GaAlN2 in P3m1 by GW (G0W0 from PBE) → computed E_gap 4.1 eV